First-principles data

monoclinic Sc4Ni3Sn intermetallic [C2/m]
functional: OFR2
DOS near EF (about ±0.4 eV): 0.679 states/eV per atom

delafossite PtCoO2, Ag_Pt defect, 1 out of 7
functional: DFT-HSE06
remark: doubtful: the average over energy may be far from the value at the Fermi level itself, and can even change the other way
DOS near EF (about ±0.4 eV): 0.051 states/eV per atom

orthorhombic Pd8GaGe2 (palladium gallium germanide) [Immm]
functional: TM
DOS near EF (about ±0.4 eV): 0.368 states/eV per atom

β′-Mg9Si5, Au_Si defect (site 3 of 3), 1 out of 10
functional: DFT-HSE06
DOS near EF (about ±0.4 eV): 0.190 states/eV per atom

monoclinic As5 Mo4 P1 [Cm]
functional: DFT-PBEsol
DOS near EF (about ±0.4 eV): 0.284 states/eV per atom
formation energy referenced to the P-6m2 phases of Mo2P3 and Mo2As3: 21.23 meV atom⁻¹

trigonal Sc2C (scandium carbide) [P-3m1], Si_C defect, 1 out of 9
functional: DFT-PBEsol
DOS near EF (about ±0.4 eV): 0.852 states/eV per atom

Nb5Fe4Si4 [I4/m], neutral Nb-on-Fe antisite, 26-atom cell
functional: r2SCAN+rVV10
DOS near EF (about ±0.4 eV): 0.599 states/eV per atom

GaAl3N2As2 [Pm], neutral Ga vacancy, 32-atom cell
functional: DFT-HSE06
DOS near EF (about ±0.4 eV): 0.151 states/eV per atom